Calculated properties

crystal; symmetry; theory; net magnetization [Bohr magnetons per atom]
Cu5SbS4; Cmc21; r2SCAN+rVV10; 0.00